compound	case	functional	remark	core-level Ir 4f7/2 binding energy (from the Fermi level, calibrated to one measured line) [eV]	core-level Ir 4f7/2 binding-energy shift (relative to the substrate's own line) [eV]
clean Ir(111)	surface Ir atom (bonded to 9 Ir, and to Hf of the adsorbate; level with the adsorbate-free surface's top heavy atom; one of 2 alike) beside intact adsorbed Hf(NMe2)4, adsorbed at an areal density of 0.98/nm²	PBEsol ΔSCF on r²SCAN+rVV10 geometries	its lab check passed, but had no case like this	60.27	-0.53